crystal & space group & case & method & remark & result \\
\hline
Pd₂GeSi & Pmn2₁ & Sb-for-Ge substitution (SbGe), (010) biaxial strain ε_∥ = -3% (ordered-cell indexing), 12.5% Sb & GGA-PBEsol & - & near-Fermi-level density of states (DOS, window half-width ≈ 0.4 eV) 0.277 states/eV per atom \\
B1 HfC & - & Zr-for-Hf substitution (ZrHf), substitution level 1/16 & optB88-vdW & - & near-Fermi-level density of states (DOS, window half-width ≈ 0.4 eV) 0.141 states/eV per atom \\
MoSi & P2₁3 & Ga-for-Si substitution (GaSi), Ga doping level: 12.5% & LDA & doubtful: the average over energy may be far from the value at the Fermi level itself, and can even change the other way & near-Fermi-level density of states (DOS, window half-width ≈ 0.4 eV) 0.638 states/eV per atom \\
Pb₂Ge₅Si₅ & P3m1 & neutral H interstitial (Hᵢ), supercell of 36 atoms & GGA-PBEsol & - & near-Fermi-level density of states (DOS, window half-width ≈ 0.4 eV) 0.151 states/eV per atom \\
C15 CaIr₂ & Fd-3m & - & r²SCAN & - & near-Fermi-level density of states (DOS, window half-width ≈ 0.4 eV) 0.806 states/eV per atom \\
HfTaNbC3 & P3m1 & neutral Ta-on-Hf antisite, 24-atom cell & r²SCAN & - & near-Fermi-level density of states (DOS, window half-width ≈ 0.4 eV) 0.296 states/eV per atom \\
Si₃CGe₂ & P3m1 & - & GGA-PBE & - & near-Fermi-level density of states (DOS, window half-width ≈ 0.4 eV) 0.134 states/eV per atom \\
RhIrO₄ & Cmmm & vanadium-for-Rh substitution, substitution level 1/4 & GGA-PBEsol & - & near-Fermi-level density of states (DOS, window half-width ≈ 0.4 eV) 0.477 states/eV per atom; spin polarisation of the electronic states near the Fermi level 9.82 %; net magnetic moment of the simulation cell (spin only) 0.548 μB; largest on-site spin moment 0.482 μB \\
ThPd2Si2 & I4/mmm & - & LDA & - & near-Fermi-level density of states (DOS, window half-width ≈ 0.4 eV) 0.486 states/eV per atom \\
TaSiC₂ & P3m1 & - & AM05 & - & near-Fermi-level density of states (DOS, window half-width ≈ 0.4 eV) 0.286 states/eV per atom \\
GeSi₃C₃Sn & P3m1 & - & LAK & - & near-Fermi-level density of states (DOS, window half-width ≈ 0.4 eV) 0.117 states/eV per atom \\
Hf₂Ni₈As₃P & Amm2 & - & revTPSS & - & near-Fermi-level density of states (DOS, window half-width ≈ 0.4 eV) 0.696 states/eV per atom \\
TaNbCoAl & F-43m & Mn substituting for Nb, 1 in 8 & GGA-PBEsol & - & near-Fermi-level density of states (DOS, window half-width ≈ 0.4 eV) 1.202 states/eV per atom; spin polarisation of the electronic states near the Fermi level -15.48 %; net magnetic moment of the simulation cell (spin only) 8.727 μB; largest on-site spin moment 0.764 μB \\
HfZrGe2S2 & P4mm & - & GGA-PBE & doubtful & near-Fermi-level density of states (DOS, window half-width ≈ 0.4 eV) 0.199 states/eV per atom \\
LiRuZn₂ & Fm-3m & - & GGA-PBEsol & - & near-Fermi-level density of states (DOS, window half-width ≈ 0.4 eV) 0.493 states/eV per atom \\
Fe₂Co₃Ni₃ & P4mm & Zn-for-Ni substitution (ZnNi) (next to 4 Co, 4 Fe and 4 Ni), Zn doping level: 16.7% & GGA-PBE & - & near-Fermi-level density of states (DOS, window half-width ≈ 0.4 eV) 0.851 states/eV per atom; spin polarisation of the electronic states near the Fermi level -49.14 %; net magnetic moment of the simulation cell (spin only) 22.93 μB; largest on-site spin moment 2.650 μB \\
WNbS₃Te & P3m1 & Cl-for-S substitution (ClS) (site 2 of 3), substitution level 1/12 & r2SCAN+D3(BJ)-ATM & doubtful & near-Fermi-level density of states (DOS, window half-width ≈ 0.4 eV) 0.583 states/eV per atom \\
CoAl₂ & P-3m1 & - & r²SCAN & - & near-Fermi-level density of states (DOS, window half-width ≈ 0.4 eV) 0.517 states/eV per atom; spin polarisation of the electronic states near the Fermi level -38.50 %; largest on-site spin moment 1.839 μB \\
rock-salt GeC & Fm-3m & - & r2SCAN+rVV10 & doubtful & near-Fermi-level density of states (DOS, window half-width ≈ 0.4 eV) 0.308 states/eV per atom \\
HfZrTiN₃ & P3m1 & - & optB88-vdW & - & near-Fermi-level density of states (DOS, window half-width ≈ 0.4 eV) 0.341 states/eV per atom \\
corundum-type Ti2O3 & R-3c & - & PBE+rVV10L & doubtful & near-Fermi-level density of states (DOS, window half-width ≈ 0.4 eV) 0.498 states/eV per atom \\
NbWMo₂S₈ & Pmm2 & neutral S-site vacancy (VS) (site 4 of 4), supercell of 24 atoms & r2SCAN+rVV10 & - & near-Fermi-level density of states (DOS, window half-width ≈ 0.4 eV) 0.217 states/eV per atom \\
face-centered cubic Al & - & Pb on a lattice site (PbAl), Pb doping level: 1.85% & r²SCAN & - & near-Fermi-level density of states (DOS, window half-width ≈ 0.4 eV) 0.347 states/eV per atom \\
orthorhombic CrB & - & O-for-B substitution (OB), substitution level 1/12 & GGA-PBEsol & - & near-Fermi-level density of states (DOS, window half-width ≈ 0.4 eV) 0.677 states/eV per atom \\